Calculated properties

r2SCAN+rVV10 run on Pnma YF3(010) on P42/mnm TiO2(110) finished: interfacial work of separation = 0.839 J m⁻², shortest nearest-neighbour distance across the interface = 1.96 Å, interface dipole potential = -0.598 eV